Simulation summary

HSE06 hybrid DFT run on Pd2Ca2TeSeO12 in C2, No. 5 finished: CaPdSeO6–CaPdTeO6 mixing energy (P312 endmembers as reference) = 2.631 meV atom⁻¹